Calculated properties

crystal; space group; functional; bulk elastic modulus [GPa]
sodium bismuth disulfide; Fd-3m, #227; r2SCAN+rVV10; 49